Cs2TiS3 (Cmcm) / r2SCAN / mass density: 3.60 g cm⁻³ / decomposition energy (negative if stable): -67 meV per atom / cohesive energy: 4.12 eV/atom
SICl₂ (C2/m, No. 12) / r2SCAN+rVV10 / net magnetization: 0.0 μ_B/atom
AuPtO₄ (Cmmm, No. 65) / r2SCAN / net magnetization: 0.0 μ_B/atom
In₂Te₂Se (Cc, No. 9) / r2SCAN / net magnetization: 0.0 μ_B/atom
Cu₂Sr₂K (P-6m2, No. 187) / r2SCAN / mass density: 2.93 g cm⁻³ / decomposition energy (negative if stable): 21 meV per atom / cohesive energy: 2.49 eV/atom / electronic density of states at the Fermi level N(EF): 0.57 per eV per atom
TaCoSr₄O₈ (Cmmm, No. 65) / r2SCAN / mass density: 6.35 g cm⁻³ / decomposition energy (negative if stable): -29 meV per atom / cohesive energy: 5.94 eV/atom
Li2CuTaO4 (P21/c) / HSE06 / calculated direct band gap: 3.67 eV
InMg₂LaTe₄ (R3m, No. 160) / r2SCAN+rVV10 / volume: 36 Å^3/atom